Calculated properties

formula  space group  case  method  result
Ga11AlO18  Cm  -  r2SCAN+rVV10  crystallographic density D_x 5.79 g/cm³; formation energy ΔE_cp relative to the most competing phases 6 meV/atom
(10-10)-oriented Mg6PdTi5Br36 surface  P321  -  r2SCAN  specific surface energy 0.18 J/m²
SrLaBiZnO6  P21  Li on Zn's site  the study of a defect (r2SCAN, against HSE06's band edges)  dopant defect formation energy with E_F at the centre of the gap 0.67 eV
TlTa6S4  P21/c  -  r2SCAN  bulk modulus B 55 GPa
Th2Rh12As7  P-3  (21-31) surface  r2SCAN  specific surface energy 1.35 J/m²
Li5CuO4  C2/m  -  DD-r2SCANH with spin-orbit coupling  offset of the lowest direct gap above the band gap computed with DD-r²SCANH 0.46 eV
Pt6Si2As  I4/mmm  (001) surface  the study of adsorption in HSE06+D4 (starting from r2SCAN's structures)  H adsorption energy (HSE06+D4) -0.56 eV; S adsorption energy (HSE06+D4) -0.50 eV; ΔE_H* − ΔE_S* at the HSE06-D4 level -0.05 eV
Ba2Sr2Ca2H7Cl4F  Pmm2  -  HSE06  calculated bandgap 3.48 eV
Cu11O3  I-4m2  -  r2SCAN  crystallographic density D_x 7.38 g/cm³; formation energy ΔE_cp relative to the most competing phases 115 meV/atom; crystal binding energy relative to isolated atoms 3.88 eV atom⁻¹; density of states at the Fermi level 0.24 per eV per atom
(0001)-oriented Ag3BiS3 surface  R3c  -  r2SCAN  specific surface energy 0.38 J/m²
tristrontium silicate  P4/ncc  -  r2SCAN  E_f -3.22 eV atom⁻¹
ZrTaC2  Fd-3m  -  r2SCAN  cell volume per atom 12.0 Å^3/atom
Chevrel-phase UMo6S8  -  -  r2SCAN  crystallographic density D_x 6.47 g/cm³; formation energy ΔE_cp relative to the most competing phases -53 meV/atom; crystal binding energy relative to isolated atoms 5.21 eV atom⁻¹; density of states at the Fermi level 0.34 per eV per atom
Bi2SnO4  I4/mmm  -  optB86b-vdW  crystallographic density D_x 7.89 g/cm³; formation energy ΔE_cp relative to the most competing phases 374 meV/atom; density of states at the Fermi level 0.49 per eV per atom
VW6Tl  P4/nmm  -  r2SCAN  magnetization M 0.00 μ_B/atom
AgInTe2  I-42d  -  HSE06+D3  magnetization M 0.00 μ_B/atom
KGdCuWO6  P21  -  r2SCAN  modulus of elasticity in shear 40 GPa; Young's modulus 102 GPa
In18WN20  Pmn21  -  HSE06  calculated bandgap 0.98 eV
LiLa2LuSi2O8F2  P21  -  r2SCAN  bulk modulus B 109 GPa
MgSc2O4  Fd-3m  -  r2SCAN  bulk modulus B 156 GPa
Y2ZrSi2  P4/mbm  -  r2SCAN  bulk modulus B 91 GPa
CaGe2O5  C2/c  -  r2SCAN  magnetization M 0.00 μ_B/atom
In4TiSe2S6  R3m  -  r2SCAN+rVV10  modulus of elasticity in shear 22 GPa; Young's modulus 59 GPa
(100)-oriented Hf6MnOs5 surface  Immm  without spin polarization  r2SCAN  work function 4.55 eV
SnGeClF3  P213  -  r2SCAN+rVV10  modulus of elasticity in shear 11 GPa; Young's modulus 30 GPa
KMgP  P4/nmm  -  HSE06  calculated bandgap 2.50 eV
TiV2O4(OH)2  Pnma  -  r2SCAN+U  cell volume per atom 9.5 Å^3/atom
Lu6CoV5O24  F222  -  r2SCAN+U  E_f -2.96 eV atom⁻¹
(20-21)-oriented Ta2Co3Al surface  P63/mmc  -  r2SCAN  specific surface energy 2.76 J/m²
HgW2Se2S2  P-3m1  carriers: both  HSE06 with spin-orbit coupling where it matters, over all directions  average electron effective mass 0.11 mₑ
ordered Cd0.75Zn0.25P2  P21  start: r²SCAN  GW (G₀W₀@r2SCAN)  calculated bandgap 2.13 eV
Rb4Sr2ZrNbO7N  Pc  -  r2SCAN+rVV10  E_f -2.46 eV atom⁻¹